Computed values

compound; space group; case; measured; method; remark; workfunction [eV]
D019 SnTi₃; -; (0001) slab, 9.4 Å film; -; DFT-PBEsol; -; 4.4
Au₂Pt₃; -; (0001) surface slab, about 12 Å thick ({111} on the underlying cubic axes), with Ni for the outermost Pt; -; DFT (LDA); -; 5.3
cubic GaRh₂Mn; Fm3̄m; (110) slab, 4.2 Å film; -; DFT-PBEsol; -; 4.8
cubic FeMnTi₂; Fm3̄m; (110) slab, 8.3 Å film; -; BEEF-vdW; doubtful; 4.6
Cr2PdTe6; P-31m; sheet, 1 layer; -; PBEsol+SOC; -; 5.0
tin monoarsenide; -; (101̄0) surface slab, about 10 Å thick, with Au for the outermost As; -; DFT-PBEsol; -; 4.3
NbFeNiGa; I-4m2; (100) surface, 3.8 Å film; -; r²SCAN+rVV10; -; 4.1
hcp Sn; P63/mmc; (0001) surface, 5.3 Å film; Sn (I41/amd): work function = 4.3 eV (clean surface); LDA+SOC; -; 4.4